r2SCAN+rVV10 predicts that ordered Mg0.75Zn0.25Te (P-43m) has a lattice thermal conductivity along a at 300 K by the Boltzmann equation in r2SCAN of 11.02 W/(m K), a lattice thermal conductivity along b at 300 K by the Boltzmann equation in r2SCAN of 11.02 W/(m K), a lattice thermal conductivity along c at 300 K by the Boltzmann equation in r2SCAN of 11.02 W/(m K), a free path beyond which half of the heat is carried at 300 K by the Boltzmann equation in r2SCAN of 189.9 nm, a mean lattice thermal conductivity with one isotope of each element at 300 K by the Boltzmann equation in r2SCAN of 11.45 W/(m K) and a share of the heat-carrying phonons' scattering that is by four-phonon collisions at 300 K by the Boltzmann equation in r2SCAN of 19.0 %.
r2SCAN gives NaGaSi2O6 (C2/c) a lattice thermal conductivity along a at 300 K by the Boltzmann equation in r2SCAN of 5.60 W/(m K), a lattice thermal conductivity along b at 300 K by the Boltzmann equation in r2SCAN of 5.92 W/(m K), a lattice thermal conductivity along c at 300 K by the Boltzmann equation in r2SCAN of 9.02 W/(m K), a free path beyond which half of the heat is carried at 300 K by the Boltzmann equation in r2SCAN of 29.3 nm, a mean lattice thermal conductivity with one isotope of each element at 300 K by the Boltzmann equation in r2SCAN of 6.96 W/(m K) and a share of the heat-carrying phonons' scattering that is by four-phonon collisions at 300 K by the Boltzmann equation in r2SCAN of 9.0 %.